Calculated properties

According to HSE06, the (110) Fe3PtNi2 surface (#123) (film 5.5 angstroms in thickness) has a density of states within about 0.2 eV of the Fermi level of 0.384 states/eV per atom and a largest spin moment on one atom of 3.471 μB.
At the r2SCAN+SOC level, the (110) surface of V3Ag2 (I4/mmm) (4.2 Å film) shows a density of states within about 0.2 eV of the Fermi level of 1.010 states/eV per atom.
According to r2SCAN, the (10-10) Ru3PtGa4 surface (#166) (film 4.9 angstroms in thickness) has a density of states within about 0.2 eV of the Fermi level of 0.860 states/eV per atom.
According to r2SCAN+SOC, the (101) Ta3W2Ru surface (#123) (film 12.1 angstroms in thickness) has a density of states within about 0.2 eV of the Fermi level of 0.622 states/eV per atom.
According to PBEsol, Zr2TaGe2 (P4/mbm) has a density of states within about 0.2 eV of the Fermi level of 0.432 states/eV per atom.
At the PBEsol level, the (100) Co3Ag2Al surface (#12) (film 4.1 angstroms in thickness) shows a density of states within about 0.2 eV of the Fermi level of 1.356 states/eV per atom, a spin polarisation near the Fermi level of -72.56 % and a largest spin moment on one atom of 1.704 μB.
At the HSE06 level, the (10-11) surface of Co2AgSn4 (R-3m) (3.6 Å film) (remark: doubtful) shows a density of states within about 0.2 eV of the Fermi level of 0.444 states/eV per atom.
According to HSE06, RhPt2Ni2Al5 (#123) has a density of states within about 0.2 eV of the Fermi level of 0.278 states/eV per atom.
At the PBEsol level, the (10-10) Au3CuIn2Sn6 surface (#164) (film 3.8 angstroms in thickness) shows a density of states within about 0.2 eV of the Fermi level of 0.623 states/eV per atom.
According to r2SCAN, a (11-20) surface slab of SrAl2H2 (thickness: approx. 14 Å) has a density of states within about 0.2 eV of the Fermi level of 0.255 states/eV per atom.
According to SCAN+rVV10, the (110) Ag2Cu3Al surface (#10) (film 9.4 angstroms in thickness) has a density of states within about 0.2 eV of the Fermi level of 0.325 states/eV per atom.
According to PBEsol, Ga2Al (#123) has a density of states within about 0.2 eV of the Fermi level of 0.422 states/eV per atom and a mean Fermi velocity of 10.96 10⁵ m/s.
At the optB88-vdW level, the (110) surface of MgNbPt2 (P4/mmm) (4.0 Å film) shows a density of states within about 0.2 eV of the Fermi level of 0.826 states/eV per atom.
According to HSE12s, the (100) Ti5In2Sb surface (#139) (film 10.4 angstroms in thickness) has a density of states within about 0.2 eV of the Fermi level of 0.645 states/eV per atom.
At the r2SCAN level, the (11-20) AlNbC2 surface (#166) (film 7.8 angstroms in thickness) (remark: doubtful) shows a density of states within about 0.2 eV of the Fermi level of 0.305 states/eV per atom.
At the HSE06 level, ZrAg5 (#123) shows a density of states within about 0.2 eV of the Fermi level of 0.469 states/eV per atom.
According to GAM, La4Zn2O (I4/mmm) has a density of states within about 0.2 eV of the Fermi level of 0.843 states/eV per atom.
According to LDA, the (010) surface of NbFeP (Pnma) (3.6 Å film) has a density of states within about 0.2 eV of the Fermi level of 1.091 states/eV per atom, a spin polarisation near the Fermi level of -21.68 % and a largest spin moment on one atom of 0.598 μB.
According to optB88-vdW, the (11-20) KZrTe2 surface (#160) (film 8.1 angstroms in thickness) has a density of states within about 0.2 eV of the Fermi level of 0.645 states/eV per atom.
According to HSE06, a (110) surface slab of Sc2ZnGa (thickness: approx. 9 Å) has a density of states within about 0.2 eV of the Fermi level of 0.593 states/eV per atom.
According to PBEsol+D3(BJ), the (101) surface of AuAl (I4/mcm) (10.5 Å film) has a density of states within about 0.2 eV of the Fermi level of 0.339 states/eV per atom.
At the r2SCAN+SOC level, the (110) surface of AuAgSb (F-43m) (13.6 Å film) shows a density of states within about 0.2 eV of the Fermi level of 0.377 states/eV per atom.
According to r2SCAN+SOC, the (010) ordered Hf0.25Ti1.75N surface (#44) (film 6.9 angstroms in thickness) has a density of states within about 0.2 eV of the Fermi level of 0.739 states/eV per atom.
At the r2SCAN level, the (010) PtCu2Al surface (#12) (film 6.9 angstroms in thickness) (remark: doubtful) shows a density of states within about 0.2 eV of the Fermi level of 0.373 states/eV per atom.